Computed values

1. wurtzite indium phosphide(10-10) surface [#186], 14.3 Å thin film: PBE+D3 specific surface energy 0.71 J/m2; vs experimental value: InP (F-43m): surface energy 0.86 J/m² (single crystal, (110) face, indentation bend fracture)
2. Nb2CN(100) surface [#44], 6.0 Å thin film: PET-OMat-S (machine-learned potential) specific surface energy 2.63 J/m2
3. PbSnSSe [P3m1], (11-20) surface, 4.1 Å film: r²SCAN (remark: doubtful: it includes the strain energy of another functional's geometry) specific surface energy 0.16 J/m2
4. Mo3TlTe3(10-10) surface [#176], 8.4 Å thin film: GGA-PBEsol (remark: doubtful: it includes the strain energy of another functional's geometry) specific surface energy 0.13 J/m2
5. InGaAlP3 [Cm], (010) surface, 5.9 Å film: r²SCAN specific surface energy 0.93 J/m2
6. HfZrSi2 [Pmc21], (010) surface, 10.6 Å film: PW91 (remark: doubtful: it includes the strain energy of another functional's geometry) specific surface energy 2.24 J/m2
7. face-centered cubic aluminum(111) surface, 11.7 Å thin film: GGA-PBE specific surface energy 0.85 J/m2; vs experimental value: Al (fcc, Fm-3m): mean surface energy 1.14 J/m²
8. MgSnO2 [P21/m], (010) surface, 7.0 Å film: GGA-PBEsol specific surface energy 0.79 J/m2
9. PtNi2Si6(11-20) surface [#164], 5.9 Å thin film: SevenNet-l3i5 (machine-learned potential) specific surface energy 1.15 J/m2
10. In2CO [P-6m2], (11-20) surface, 7.7 Å film: GGA-PBEsol specific surface energy 0.81 J/m2
11. YIrCoSi2(100) surface [#119], 9.9 Å thin film: GGA-PBE specific surface energy 2.07 J/m2
12. LiBC5 [Amm2], (010) surface, 11.5 Å film: RPBE (remark: doubtful: it includes the strain energy of another functional's geometry) specific surface energy 2.99 J/m2
13. Ni3Ga2Sb2(001) surface [#12], 10.3 Å thin film: MACE-MPA-0 (machine-learned potential) specific surface energy 0.65 J/m2
14. iron monoboride (FeB) [#141], (110)-oriented surface, 5.1 Å thin film: PET-OMat-S (machine-learned potential) specific surface energy 2.18 J/m2
15. LiAg2Cd(110) surface [#225], 9.1 Å thin film: r2SCAN+D4 (remark: doubtful: it includes the strain energy of another functional's geometry) specific surface energy 0.94 J/m2
16. niobium phosphide (NbP) [#109], (110)-oriented surface, 3.5 Å thin film: LDA specific surface energy 2.55 J/m2
17. fluorite-type CoSi2 [Fm-3m], (111) surface, 9.2 Å film: LDA specific surface energy 1.84 J/m2
18. Cu3Ni(111) surface [#221], 8.2 Å thin film: EAM (force field) specific surface energy 2.20 J/m2
19. FeNiB2(010) surface [#38], 4.3 Å thin film: GGA-PBEsol specific surface energy 3.38 J/m2
20. příbramite (copper antimony diselenide) [#62], (010)-oriented surface, 8.1 Å thin film: GGA-PBE specific surface energy 0.17 J/m2
21. cubic germanium telluride(100) surface, 6.0 Å thin film: r²SCAN (remark: doubtful: it includes the strain energy of another functional's geometry) specific surface energy 0.11 J/m2
22. SnPbSi4Ge6 [Cm], (010) surface, 18.3 Å film: GGA-PBE (remark: doubtful: it includes the strain energy of another functional's geometry) specific surface energy 0.96 J/m2
23. rock-salt lithium bromide(001) surface [#225], 8.1 Å thin film: revPBE+D3(BJ) specific surface energy 0.44 J/m2
24. Ga3SbAs2(11-20) surface [#156], 6.3 Å thin film: GGA-PBE specific surface energy 0.50 J/m2